Simulation summary

- Hf3Zr3PtPd (space group R-3), 2/2 superlattice: r²SCAN formation energy -0.44 eV/atom
- Y10BC (space group P2/m), 1 + 1 superlattice: r²SCAN-L density of states within about 0.4 eV of the Fermi level 1.398 states/eV per atom
- WC-type RuB: TPSS density of states within about 0.4 eV of the Fermi level 0.306 states/eV per atom
- LaAg2AlIn (space group I4mm), 3/3 superlattice: PET-OMat-S (machine-learned potential) formation energy -0.33 eV/atom
- FeWP2 (space group P63/mmc): PET-OMat-S (machine-learned potential) formation energy -0.45 eV/atom
- BaAg2SbAs (space group I4mm), 3/3 superlattice: r²SCAN density 7.116 g/cm³, mean distance to the nearest neighbour 2.908 Å, lattice constant a 4.666 Å, lattice constant c 35.35 Å, mean distance from Sb to its 5 nearest neighbours 2.874 Å, mean distance from As to its 5 nearest neighbours 2.724 Å
- MgAuB4 (space group P6/mmm), 1 + 1 superlattice: GGA-PBEsol volume 9.8 Å³/atom
- Co3Pt (space group P4/mmm): r²SCAN volume 12.1 Å³/atom